DFT results

r²SCAN run on O-terminated diamond(111)–V2C interface finished: interfacial energy γ = -3.25 J/m²
r²SCAN run on H-terminated diamond(111)–Lu interface finished: interfacial energy γ = 0.40 J/m²